Simulation summary

cubic gallium(III) arsenide, (Sn(Ga) + V(Ga)) complex, charge -2, atom: As with 2 Ga at 2.45 Å and 1 Sn at 2.59 Å, 2.1 Å from the defect; HSE06 ΔSCF on r²SCAN geometries (remark: such values missed their lab check; one k-point can split like atoms by about 0.3 eV); As 3d BE shift vs. pristine crystal -0.71 eV